Calculated properties

Task: estimate the PBE+D3(BJ) result for monoclinic In₄NPAs₂ (Pm, #6) (Pm-type order, 46% pairs of dissimilar atoms) (remark: doubtful: it includes the strain energy of another functional's geometry).
Answer: energy per atom referenced to the Pm-ordered phase with 62% unlike pairs 21.19 meV per atom

Q: What does LDA give for triclinic In₂Ga₂P₂SbAs (P1, #1) (remark: doubtful: it includes the strain energy of another functional's geometry)?
A: The energy per atom referenced to the Pm-ordered phase with 62% unlike pairs is 9.640 meV per atom.

Q: What does LDA give for monoclinic In₂GaAlP₂As₂ (Pm, #6) (Pm-type order, 46% pairs of dissimilar atoms) (remark: doubtful: it includes the strain energy of another functional's geometry)?
A: The energy per atom referenced to the Pm-ordered phase with 62% unlike pairs is 17.36 meV per atom.